With PBEsol, we obtain for Sr3Hg2Ge2 (space group Immm) an a-axis length of 4.686 Å, a unit-cell edge length b of 4.484 Å, a unit-cell edge length c of 19.54 Å, a mass density of 6.546 g cm⁻³, a ⟨dNN⟩ of 2.959 Å and an average distance d_avg from Ge to the 2 nearest atoms of 2.669 Å.

With r²SCAN, we obtain for Ba4Mg2RhCu (space group P-6m2) an a-axis length of 4.659 Å and a unit-cell edge length c of 17.54 Å.